Calculations on orthorhombic ZnGa$_{2}$GeN$_{4}$ (space group Cmc2$_{1}$) with DFT-r2SCAN yield a magnetization M of 0.00 μB/atom. With DFT-r2SCAN, we obtain for rock-salt RbF (space group Fm-3m) a magnetization M of 0.00 μB/atom. Calculations on orthorhombic CaMgRh$_{2}$O$_{5}$ (space group Cmcm) with DFT-r2SCAN yield a magnetization M of 0.00 μB/atom. Calculations on monoclinic ScTeI$_{7}$ (space group P2$_{1}$/c) with r2SCAN+rVV10 yield a magnetization M of 0.00 μB/atom. With r2SCAN+U, we obtain for the copper magnesium oxide CuMgO2 (space group I41/amd, #141) a magnetization M of 0.00 μB/atom. With DFT-r2SCAN, we obtain for orthorhombic Fe$_{3}$NiP$_{2}$ (space group Pmc2$_{1}$) a magnetization M of 0.72 μB/atom. With r2SCAN+rVV10, we obtain for monoclinic Mg$_{2}$VSe$_{4}$F (space group P2$_{1}$) (remark: the magnetic order is undecided) a magnetization M of 0.13 μB/atom. With r2SCAN+rVV10, we obtain for orthorhombic Mn$_{2}$VSbTe$_{2}$ (space group Cmcm) a magnetization M of 0.00 μB/atom. Calculations on PtIrBr7 (space group Fddd) with r2SCAN+rVV10 yield a magnetization M of 0.00 μB/atom. Calculations on BeGa2GeN4 (space group I-4) with DFT-r2SCAN yield a magnetization M of 0.00 μB/atom. Calculations on monoclinic BeMnSiO$_{4}$(OH) (space group P2$_{1}$/c) with DFT-r2SCAN yield a magnetization M of 0.00 μB/atom. Calculations on the potassium samarium antimonide K3SmSb2 (space group Ibam, #72) with HSEsol (remark: 4f moments left out) yield a magnetization M of 0.00 μB/atom.